Calculated properties

am-SiO$_{2}$ with 4.1 F per nm² of surface, ligand transfer F* + BBr3 → Br* + BFBr2, which hands Br to a top Si atom (originally bonded to 3 O and 1 F), 1.45 nm^2 surface supercell | r2SCAN+rVV10 (remark: one patch of a glass that a learned potential made; the surface is metastable, as it has a lower form) | Bader charge of the reacting Si atom at the transition state 3.29 e | Bader charge of the reacting F atom at the transition state -0.89 e | Bader charge of the reacting B atom at the transition state 1.77 e | Bader charge of the reacting Br atom at the transition state -0.52 e
AuAl2 [Fm-3m], Rh on Au's site | optB86b-vdW on r2SCAN geometries (remark: not checked against measurements) | solution energy (against bulk Rh and bulk Au) -0.94 eV
HiPr-amd adsorbed on Ni/Si-terminated NiSi(010) (axes b < a < c), HiPr-amd: N,N'-diisopropylacetamidine | optB88-vdW//rev-vdW-DF2 (remark: the same calculation in rev-vdW-DF2 missed its lab check on binding energies) | harmonic free energy of adsorption at 10 Pa (200 °C) -0.79 eV | harmonic free energy of adsorption at 10 Pa (300 °C) -0.45 eV | harmonic free energy of adsorption at 10 Pa (400 °C) -0.11 eV
zircon (ZrSiO$_{4}$), H at an interstitial site (H$_{\mathrm{i}}$), charge 0, spin 1/2, about C1 symmetry, nucleus: O with 1 Si at 1.61 Å and 2 Zr at 2.21 to 2.22 Å, 2.22 Å from the atom with the most spin | DD-PBE0 on HSE06 geometries (remark: this charge is never the stable one; the sign means little, as η is near 1) | quadrupole coupling eQVzz/h of ¹⁷O -2.70 MHz